Calculated properties

Q: What does r²SCAN give for Pt3Sc on amorphous ZrO2 (remark: a learned potential made the glass; this method failed a lab check: effective work function on HfO₂)?
A: The effective work function (EWF) is 4.431 eV.

Task: estimate the r²SCAN result for Ga on amorphous HfSiO4 (remark: a learned potential made the glass; this method failed a lab check: effective work function on HfO₂).
Answer: effective work function (EWF) 4.253 eV

Task: estimate the r²SCAN result for largely disordered Tl$_{3}$Nb/a-HfO$_{2}$, with 2 interfacial O atoms per nm² (remark: a learned potential made the glass; this method failed its lab check).
Answer: effective work function (EWF) 4.270 eV

Q: What does r²SCAN give for CaSr/a-Al$_{2}$O$_{3}$ (remark: a learned potential made the glass; this method failed a lab check: effective work function on HfO₂)?
A: The effective work function (EWF) is 3.278 eV.

Task: estimate the r²SCAN result for crystalline Mo$_{3}$TaN$_{4}$/a-ZrO$_{2}$, with 2 interfacial O atoms per nm² (remark: a learned potential made the glass; this method failed its lab check).
Answer: effective work function (EWF) 4.199 eV

Q: What does r²SCAN give for IrRu on amorphous ZrO2 (remark: a learned potential made the glass; this method failed a lab check: effective work function on HfO₂)?
A: The effective work function (EWF) is 4.679 eV.

Task: estimate the r²SCAN result for crystalline HfNbN$_{2}$/a-HfO$_{2}$, with 7 interfacial O atoms per nm² (remark: a learned potential made the glass; this method failed its lab check).
Answer: effective work function (EWF) 4.677 eV

Q: What does r²SCAN give for crystalline Nb$_{3}$VN$_{4}$/a-HfO$_{2}$, with 7 interfacial O atoms per nm² (remark: a learned potential made the glass; this method failed its lab check)?
A: The effective work function (EWF) is 5.179 eV.

Q: What does r²SCAN give for largely disordered IrMg on amorphous Al2O3 with 7 O/nm² between them (remark: a learned potential made the glass; this method failed its lab check)?
A: The effective work function (EWF) is 4.352 eV.

Q: What does r²SCAN give for Ta$_{3}$Mo/a-HfO$_{2}$ (remark: a learned potential made the glass; this method failed a lab check: effective work function on HfO₂)?
A: The effective work function (EWF) is 3.754 eV.

Task: estimate the r²SCAN result for CdPt/a-Al$_{2}$O$_{3}$ (remark: a learned potential made the glass; this method failed a lab check: effective work function on HfO₂).
Answer: effective work function (EWF) 4.433 eV

Q: What does r²SCAN give for crystalline TiC on amorphous HfSiO4 with 7 O/nm² between them (remark: a learned potential made the glass; this method failed its lab check)?
A: The effective work function (EWF) is 4.265 eV.

Task: estimate the r²SCAN result for crystalline Au/a-HfO$_{2}$, with 4.5 interfacial O atoms per nm² (remark: a learned potential made the glass; this method failed its lab check).
Answer: effective work function (EWF) 6.744 eV

Q: What does r²SCAN give for Ti$_{3}$Y/a-ZrO$_{2}$ (remark: a learned potential made the glass; this method failed a lab check: effective work function on HfO₂)?
A: The effective work function (EWF) is 3.589 eV.

Task: estimate the r²SCAN result for La$_{3}$Nb/a-ZrO$_{2}$ (remark: a learned potential made the glass; this method failed a lab check: effective work function on HfO₂).
Answer: effective work function (EWF) 3.616 eV

Q: What does r²SCAN give for Al$_{3}$Ir/a-SiO$_{2}$ (remark: a learned potential made the glass)?
A: The effective work function (EWF) is 3.890 eV, the separated-electrode WF is 4.110 eV and the W$_{sep}$ (unrelaxed) is 0.915 J/m².

Q: What does r²SCAN give for CaNb on amorphous HfSiO4 (remark: a learned potential made the glass; this method failed a lab check: effective work function on HfO₂)?
A: The effective work function (EWF) is 3.649 eV.

Task: estimate the r²SCAN result for Al$_{3}$Ti/a-Al$_{2}$O$_{3}$ (remark: a learned potential made the glass; this method failed a lab check: effective work function on HfO₂).
Answer: effective work function (EWF) 3.787 eV

Task: estimate the r²SCAN result for Bi$_{3}$W/a-SiO$_{2}$ (remark: a learned potential made the glass).
Answer: effective work function (EWF) 4.077 eV, separated-electrode WF 4.041 eV and W$_{sep}$ (unrelaxed) 0.087 J/m²

Task: estimate the r²SCAN result for crystalline NbYC$_{2}$/a-ZrO$_{2}$, with 7 interfacial O atoms per nm² (remark: a learned potential made the glass; this method failed its lab check).
Answer: effective work function (EWF) 3.885 eV

Task: estimate the r²SCAN result for crystalline Ta$_{3}$Pt/a-HfSiO$_{4}$, with 2 interfacial O atoms per nm² (remark: a learned potential made the glass; this method failed its lab check).
Answer: effective work function (EWF) 4.244 eV

Task: estimate the r²SCAN result for MgRu/a-Al$_{2}$O$_{3}$ (remark: a learned potential made the glass; this method failed a lab check: effective work function on HfO₂).
Answer: effective work function (EWF) 3.404 eV

Task: estimate the r²SCAN result for largely disordered Ca3Ir on amorphous ZrO2 with 7 O/nm² between them (remark: a learned potential made the glass; this method failed its lab check).
Answer: effective work function (EWF) 3.521 eV

Task: estimate the r²SCAN result for crystalline Nb$_{3}$TiN$_{4}$/a-HfO$_{2}$, with 2 interfacial O atoms per nm² (remark: a learned potential made the glass; this method failed its lab check).
Answer: effective work function (EWF) 4.433 eV